DFT results

Compound & Method & Remark & Thermochemical threshold energy at 0 K [eV] \\
\hline
electron-impact ion-pair formation from gas-phase MoI$_{4}$ giving MoI$_{3}$⁺ and I⁻ & r2SCAN-D4//ωB97X-D3(BJ) & not checked against measurements & 7.51 \\